Al<sub>2</sub>Se<sub>2</sub>BrCl (Cm) / r²SCAN+rVV10 / average net Bader charge per Al atom 2.29 e / average net Bader charge per Se atom -1.48 e / average net Bader charge per Br atom -0.79 e / average net Bader charge per Cl atom -0.83 e
SnAl<sub>4</sub>Zn<sub>3</sub>Sr<sub>2</sub> (P-4m2) / DFT-r2SCAN / 3d-projected electron count per Zn site in the occupied bands 9.9 / occupied Zn 3d band center relative to the Fermi level -7.55 eV / 3p-projected electron count per Al site in the occupied bands 2.8 / occupied Al 3p band center relative to the Fermi level -2.67 eV / 5s-projected electron count per Sn site in the occupied bands 1.3 / occupied Sn 5s band center relative to the Fermi level -8.12 eV